Computed values

LiNbIrAl in P4̄3m, No. 215 by SevenNet-0 (machine-learned potential) -> volume per atom 14.8 Å³/atom
Nb3Cr8Zn in P3m1 by DFT-HSE06 -> volume per atom 13.2 Å³/atom
Sr₃Sc₂HfO₉ in P3̄m1, No. 164 by DFT-PBEsol -> volume per atom 13.7 Å³/atom
Ge₂Sb₂Se₅ in Cm, No. 8, +0.5% [100] uniaxial strain by DFT-r2SCAN (remark: doubtful: the cells may differ in a second way, such as a distortion that only some of them made, so their differences needn't come from the stated change) -> volume per atom 26.5 Å³/atom
HfZrSe10 in Amm2 by r2SCAN+rVV10 -> volume per atom 26.2 Å³/atom
Ti₂Pt₃S₃Se₇ in P3m1, No. 156 by r2SCAN+D3(BJ) -> volume per atom 20.9 Å³/atom
ordered GaI₀.₅Br₀.₅ in C2/m, No. 12, (001) plane strained biaxially by -0.8% by r2SCAN+D3(BJ) -> volume per atom 34.0 Å³/atom
YRu₃AlSn in P6/mmm, No. 191 by DFT-PBEsol -> volume per atom 17.8 Å³/atom
PuCu2Si2 in I4/mmm by DFT (LDA) -> volume per atom 14.9 Å³/atom
Ni₃AuIn₂ in P6/mmm, No. 191 by DFT-PBEsol -> volume per atom 16.3 Å³/atom
BaGeTeO₆ in P6̄c2, No. 188 by DFT-PBEsol -> volume per atom 14.6 Å³/atom
Fe₂CoAl₂Ga₂ in Fmmm, No. 69, (001) plane strained biaxially by -4.5% by DFT-PBEsol -> volume per atom 12.1 Å³/atom